{"compound": "La2InRhO6", "space_group": "P21/c", "method": "r²SCAN", "atomic volume [A^3/atom]": 13.3}
{"compound": "Pb2Sc4N", "space_group": "I4/mmm, no. 139", "method": "r²SCAN", "worst-axis resistivity scaling figure of merit ρ0 × λ [×10⁻¹⁶ Ω m²]": 34.1, "current spin polarization [%]": 26}
{"compound": "Ag2Pd5Nb", "space_group": "I4/mmm, no. 139", "method": "r²SCAN", "formation energy [eV per atom]": -0.28}
{"compound": "Co2VMg", "space_group": "P4/mmm, no. 123", "method": "r²SCAN", "worst-axis resistivity scaling figure of merit ρ0 × λ [×10⁻¹⁶ Ω m²]": 69.1}
{"compound": "FeSc(AsO4)2", "space_group": "I-4m2", "method": "r2SCAN+U shifted to the HSE06 gap", "direct absorption onset at α = 1 μm⁻¹ [eV]": 4.00, "computed onset energy in excess of the band gap Eg [eV]": 0.14, "direct absorption onset at α = 10 μm⁻¹ [eV]": 4.13, "direct absorption coefficient at 589 nm [per μm]": 0.00, "ideal solar conversion efficiency of a 0.5 micron thick PV cell without phonon-assisted absorption [%]": 0.0}
{"compound": "In2MgLa9", "space_group": "P4/mmm, no. 123", "method": "r²SCAN", "⟨V_Bader⟩(La) [Å^3]": 31.7, "⟨V_Bader⟩(Mg) [Å^3]": 30.7, "⟨V_Bader⟩(In) [Å^3]": 40.9}
{"compound": "NiMn3Sn2(PO4)6", "space_group": "P1", "method": "r2SCAN+U", "[01−1] hole mass [m0]": 8.6, "a-axis hole effective mass [m0]": 32}
{"compound": "defect chalcopyrite ZnGa2Se4", "space_group": "I-4", "method": "r2SCAN+SOC", "VB split-off energy [eV]": 0.38, "spin-orbit-induced spin splitting in the valence band [meV]": 0.00, "magnitude of the conduction-band spin splitting [meV]": 0.00}
{"compound": "manganese(II) niobate", "space_group": "C2/m, no. 12", "method": "r2SCAN+U", "formation energy [eV per atom]": -2.82}
{"compound": "PdNa2F6", "space_group": "P321, no. 150", "method": "r²SCAN", "basal-plane hole effective mass [m0]": 32, "hole effective mass along the c axis [m0]": 6.0}
{"compound": "FeSc3", "space_group": "Cmcm, no. 63", "method": "r²SCAN", "minimum scandium–iron bond distance d_min [Å]": 2.63}
{"compound": "BaAsN", "space_group": "C2/m, no. 12", "method": "r2SCAN+rVV10", "Ba 5p orbital occupancy per atom": 6.0, "band center ε_5p − EF of occupied Ba states [eV]": -13.37, "As 4s orbital occupancy per atom": 1.8, "band center ε_4s − EF of occupied As states [eV]": -9.67, "As 4p orbital occupancy per atom": 4.3, "band center ε_4p − EF of occupied As states [eV]": -1.58}
{"compound": "CuCs2Br2Cl2", "space_group": "Cmce, no. 64", "method": "HSE", "max abs(m) in Cu atomic spheres [μ_B]": 0.62}
{"compound": "C7H6ClNS", "space_group": "P-1", "method": "r2SCAN+rVV10", "stiffness coefficient c24 [GPa]": 1.1, "stiffness coefficient c25 [GPa]": 2.7, "stiffness coefficient c26 [GPa]": 1.2, "stiffness coefficient c34 [GPa]": 3.2, "stiffness coefficient c35 [GPa]": -6.2, "stiffness coefficient c36 [GPa]": 2.6}
{"compound": "orthorhombic neodymium ferrite", "method": "r2SCAN+U", "effective mass of electrons [m0]": 5.10}
{"compound": "Bi4Sb2S9", "space_group": "C2/c, no. 15", "method": "r2SCAN shifted to the HSE06 gap+SOC", "refractive index at 589 nm nearly normal to the bc plane": 4.04, "refractive index at 589 nm at 8° to the c axis": 4.36, "refractive index for 589 nm light polarised parallel to the b-axis": 4.66}
{"compound": "Ga2Ru3La5", "space_group": "I213, no. 199", "method": "r²SCAN", "formation energy [eV per atom]": -0.53}
{"compound": "BiSn5In4", "space_group": "P4/mmm, no. 123", "method": "r²SCAN", "⟨V_Bader⟩(In) [Å^3]": 25.4, "⟨V_Bader⟩(Sn) [Å^3]": 28.3, "⟨V_Bader⟩(Bi) [Å^3]": 30.6}
{"compound": "CaTm2S4", "space_group": "Pnma", "method": "r²SCAN", "minimum thulium–sulfur bond distance d_min [Å]": 2.67, "minimum calcium–sulfur bond distance d_min [Å]": 2.86}
{"compound": "CoFe8", "space_group": "I4/mmm, no. 139", "method": "r²SCAN", "Vzz(Co) [×10²¹ V/m²]": 1.00, "(Vxx − Vyy)/Vzz at the Co site": 0.00, "magnitude of the Co quadrupole coupling constant [MHz]": 10.2, "max. NQR freq. (Co) [MHz]": 2.19}
{"compound": "KCsGeBr4", "space_group": "I4mm, no. 107", "method": "r2SCAN+rVV10 shifted to the HSE06 gap", "long-wavelength refractive index": 2.18, "ε_inf": 4.73, "n(589 nm)": 2.30, "long-wavelength Δn": 0.348, "optical anisotropy Δn (589 nm)": 0.432, "direct absorption onset at α = 1 μm⁻¹ [eV]": 1.67}
{"compound": "GaRh4Ge3", "space_group": "R3, no. 146", "method": "r²SCAN", "ε2^inter(0.5 eV)": 29, "ε2^inter(0.75 eV)": 29, "ε2^inter(1 eV)": 16, "ε2^inter(1.25 eV)": 12, "ε2^inter(1.5 eV)": 12, "ε2^inter(2 eV)": 20}
{"compound": "DyCr2Si2", "space_group": "I4/mmm", "method": "r²SCAN", "wavelength of the reflectance dip [nm]": 460, "reflectance R(λ_dip) [%]": 40}
{"compound": "Mg2NaCsAs2", "space_group": "P4mm, no. 99", "method": "HSE", "computed E_gap [eV]": 1.42}
{"compound": "SnCuThH", "space_group": "P-3m1, no. 164", "method": "r²SCAN", "formation energy [eV per atom]": -0.55}
{"compound": "InZnRh2", "space_group": "P4/mmm, no. 123", "method": "r²SCAN", "Vzz(In) [×10²¹ V/m²]": 0.98, "(Vxx − Vyy)/Vzz at the In site": 0.00, "magnitude of the In quadrupole coupling constant [MHz]": 18.2, "max. NQR freq. (In) [MHz]": 3.04}
{"compound": "CoMgY", "space_group": "Cmcm, no. 63", "method": "r²SCAN", "⟨V_Bader⟩(Y) [Å^3]": 17.8, "⟨V_Bader⟩(Mg) [Å^3]": 23.3, "⟨V_Bader⟩(Co) [Å^3]": 24.8}
{"compound": "Ni5SiB", "space_group": "P4/mmm", "method": "r²SCAN", "ε2^inter(0.5 eV)": 56, "ε2^inter(0.75 eV)": 47, "ε2^inter(1 eV)": 37, "ε2^inter(1.25 eV)": 42, "ε2^inter(1.5 eV)": 37, "ε2^inter(2 eV)": 24}
{"compound": "Al3AuY3", "space_group": "C2/m, no. 12", "method": "r²SCAN", "total spin magnetic moment with spin-orbit coupling [μB per formula unit]": 0.43}
{"compound": "CuP2Se", "space_group": "Pbca", "method": "r2SCAN+rVV10", "Vzz(Cu) [×10²¹ V/m²]": 1.64, "(Vxx − Vyy)/Vzz at the Cu site": 0.87, "magnitude of the Cu quadrupole coupling constant [MHz]": 8.73, "max. NQR freq. (Cu) [MHz]": 4.88, "Vzz(Se) [×10²¹ V/m²]": 43.9, "(Vxx − Vyy)/Vzz at the Se site": 0.07}
{"compound": "SnInSe3", "space_group": "P-31m, no. 162", "method": "r2SCAN+rVV10", "Vzz(In) [×10²¹ V/m²]": -2.05, "(Vxx − Vyy)/Vzz at the In site": 0.00, "magnitude of the In quadrupole coupling constant [MHz]": 38.2, "max. NQR freq. (In) [MHz]": 6.36, "Vzz(Sn) [×10²¹ V/m²]": -10.9, "(Vxx − Vyy)/Vzz at the Sn site": 0.00}
{"compound": "SrRh3P3", "space_group": "C2/m", "method": "r²SCAN", "400–700 nm absorption cross section per volume of a sphere in water in the small-particle limit [μm²/μm³]": 19, "700–1350 nm absorption cross section per volume of a sphere in water in the small-particle limit [μm²/μm³]": 6.0}